Simulation summary

formula  symmetry  method  result
Cd3MgS4  Pm-3m  DFT (LDA)  highest Γ-point phonon frequency of the simulation cell 279.5 cm⁻¹; mixing energy relative to CdS and MgS in the Fm-3m structure 12.32 meV per atom
GeSi3  C2  DFT-PBEsol  highest Γ-point phonon frequency of the simulation cell 494.8 cm⁻¹; mixing enthalpy (reference states: Ge and Si, both in space group P43212) 19.30 meV per atom